First-principles data

Compound  Symmetry  Functional  Result
tetragonal SrBi2Ta2O9  I4/mmm  r2SCAN  average volume of strontium atoms by Bader partitioning 15.3 Å3; average volume of bismuth atoms by Bader partitioning 19.0 Å3; average volume of tantalum atoms by Bader partitioning 8.8 Å3; average volume of oxygen atoms by Bader partitioning 13.0 Å3
trigonal Nb2Ru  P-3m1  r2SCAN  average volume of niobium atoms by Bader partitioning 14.8 Å3; average volume of ruthenium atoms by Bader partitioning 19.5 Å3
CuC3N3H4Br  P-1  r2SCAN+rVV10  average volume of copper atoms by Bader partitioning 14.3 Å3; average volume of carbon atoms by Bader partitioning 8.4 Å3; average volume of nitrogen atoms by Bader partitioning 11.7 Å3; average volume of hydrogen atoms by Bader partitioning 5.8 Å3; average volume of bromine atoms by Bader partitioning 37.6 Å3
tetragonal Fe2Ru4GaAl  P4/mmm  r2SCAN  average volume of iron atoms by Bader partitioning 10.0 Å3; average volume of ruthenium atoms by Bader partitioning 17.3 Å3; average volume of gallium atoms by Bader partitioning 11.0 Å3; average volume of aluminum atoms by Bader partitioning 5.1 Å3